At the HSE06 ΔSCF on r2SCAN geometries level, an O atom (of a hydroxyl; neighbours In at 2.27 Å (which has 5 O), In at 2.31 Å (6 O), In at 2.31 Å (5 O); H at 0.997 Å; 1.0 Å from the defect) at interstitial H (charge -1; as a hydroxyl; nearest metals In at 2.6 Å, In at 2.6 Å, Ga at 2.7 Å, Ga at 2.8 Å and In at 2.8 Å) in amorphous InGaZnO4 of low density (5.24 g/cm³) (remark: a learned potential made the glass; metals trap two of the electrons, and in HSE06 such forms are almost never as stable as charge +1; without the cell's charged background, about 0.2 eV higher per unit of positive charge) shows a core-level O 1s binding-energy shift (relative to its element's mean in the defect-free film) of 1.15 eV.

According to HSE06 ΔSCF on r2SCAN geometries, an O atom (neighbours Zn at 1.95 Å (which has 4 O), Zn at 1.97 Å (4 O), In at 2.17 Å (6 O), In at 2.19 Å (5 O); 2.5 Å from the defect) at interstitial H (charge -1; as H on metal; nearest metals Zn at 1.8 Å, Zn at 1.9 Å, In at 2.1 Å, Zn at 2.9 Å and Zn at 3.0 Å) in amorphous In-Zn oxide (In:Zn = 1:3) (remark: not checked against measurements; a learned potential made the glass; usually not the lowest form at this charge; without the cell's charged background, about 0.2 eV higher per unit of positive charge) has a core-level O 1s binding-energy shift (relative to its element's mean in the defect-free film) of -0.40 eV.

According to r2SCAN ΔSCF on r2SCAN+rVV10 geometries, an O atom (bonded to C and Ti, and to Si of the surface) of intact adsorbed Ti(OMe)4 on a-SiO2 functionalized with OH at 4.1 groups/nm² (surface coverage 0.69 nm⁻²) (remark: not checked against measurements; one small patch, and a learned potential made the glass; the surface is metastable, as it has a lower form) has a core-level O 1s binding-energy shift (relative to O bonded to C and Ti in gaseous Ti(OMe)4) of 1.55 eV, an initial-state part of the O 1s shift (relative to O bonded to C and Ti in gaseous Ti(OMe)4) of 1.83 eV and a final-state (screening) part of the O 1s shift (relative to O bonded to C and Ti in gaseous Ti(OMe)4) of -0.28 eV.

According to r2SCAN ΔSCF on HSE06 geometries, an O atom (bonded to 2 Ga at 1.84 to 1.88 Å and 1 Zn at 1.98 Å; 3.9 Å into the amorphous InGa3Zn2O8 from the interface) in a stack of a-Al2O3-coated a-InGa3Zn2O8 (remark: atoms' shifts narrowly missed their lab check; one small model of the interface) has a core-level O 1s binding-energy shift (relative to the mean line inside the amorphous InGa3Zn2O8) of 0.06 eV.

At the HSE06 ΔSCF level, an O atom (bonded to 3 Al at 1.81 to 1.94 Å; 2.1 Å from the defect's centre; 4.7 Å into the amorphous Al2O3 from the interface at the Ga face (0001) of GaN) at an O vacancy (charge 0; 4.8 Å into the amorphous Al2O3 from the interface at the Ga face (0001) of GaN) in a stack of GaN(0001)–Al2O3 interface structure (remark: atoms' shifts narrowly missed their lab check; one small model of the interface; the glass has partly ordered) shows a core-level O 1s binding-energy shift (relative to the mean line inside the amorphous Al2O3 without the defect) of 0.04 eV.

According to PBEsol ΔSCF on HSE06 geometries, an O atom (bonded to 1 H at 1.01 Å, 1 Zn at 2.02 Å and 2 In at 2.12 to 2.41 Å; bonded to the added H; 6.6 Å into the amorphous In3GaZn2O8 from the interface) at Sn on In's site with added H (charge +2; 7.1 Å into the amorphous In3GaZn2O8 from the interface) in a stack of a-Al2O3-coated a-In3GaZn2O8 (remark: atoms' shifts narrowly missed their lab check; one small model of the interface) has a core-level O 1s binding-energy shift (relative to the mean line inside the amorphous In3GaZn2O8 without the defect) of 1.72 eV, an initial-state part of the O 1s shift (relative to the mean line inside the amorphous In3GaZn2O8 without the defect) of 1.19 eV and a final-state (screening) part of the O 1s shift (relative to the mean line inside the amorphous In3GaZn2O8 without the defect) of 0.53 eV.

At the r2SCAN ΔSCF level, the complex formed by a substitutional P impurity at the Se site and a substitutional O impurity at the Se site in 2H-WSe2 (2H polytype, at the measured lattice, charge -1, atom: O with 3 W at 2.07 to 2.08 Å, part of the defect) (remark: such values missed their lab check) shows a core-level O 1s binding-energy shift (relative to O on Se's site at charge 0) of -0.48 eV, an initial-state part of the O 1s shift (relative to O on Se's site at charge 0) of -0.48 eV and a final-state (screening) part of the O 1s shift (relative to O on Se's site at charge 0) of 0.00 eV.

At the PBEsol ΔSCF on r2SCAN geometries level, the O self-interstitial in monoclinic ZrO2 (charge -2, atom: O with 3 Zr at 2.09 to 2.20 Å and 5 O at 2.36 to 2.62 Å, part of the defect) (remark: such values missed their lab check) shows a core-level O 1s binding-energy shift (relative to the mean over O's sites in the perfect crystal) of -1.26 eV.